orthorhombic francium gold sulfide FrAuS (#63) by DFT (r2SCAN) → lowest optical-branch frequency at the BZ center (negative for an imaginary mode) 24.60 cm-1, mean high-frequency relative permittivity 4.157, orientationally averaged refractive index in the long-wavelength limit 2.039
Sc8Si3C3 (C2) by PET-OMat-S (machine-learned potential) → formation energy -0.51 eV per atom